First-principles data

According to r²SCAN+rVV10, a free-standing (010) film of 4 cation layers cut from antipolar orthorhombic (Pbca) HfO2 (indexed on a 10.0 × 5.2 × 5.0 Å cell, bare) (remark: not checked against measurements; it may have no barrier to the lower form; only metastable; the k-mesh can miss a band edge) has a χ (bulk CBM, two-surface average) of 4.30 eV.

At the HSE06 on r²SCAN+rVV10 geometries level, an unsupported 6-cation-layer (001) slab cleaved from ferroelectric o-ZrO₂ (Pca21) (ε_biaxial = -1.5%, 1 OH⁻(ads) on P+ and 1 H⁺(ads) on P− per cell of area 26 Å², polar axis ∥ [001]) (remark: not checked against measurements; sensitive to the arrangement of H; the k-mesh can miss a band edge) shows an electron affinity from the bulk CBM at the positive polar surface of 1.96 eV and an electron affinity χ of the negatively poled surface, referenced to the bulk conduction band minimum of 2.38 eV.